DFT results

When cubic Ti7TaC8 [Fm-3m, cubic] is calculated with r²SCAN, the bulk elastic modulus is 274 GPa.

We ran r²SCAN on hexagonal Li3Zn2Sn4 [P63/mmc, hexagonal] and found that its bulk elastic modulus is 41 GPa.

When tetragonal TlBi [P4/mmm, tetragonal] is calculated with r²SCAN+rVV10, the bulk elastic modulus is 41 GPa.

We ran r²SCAN on AgZn2AlSe4 [I-42m] and found that its bulk elastic modulus is 63 GPa.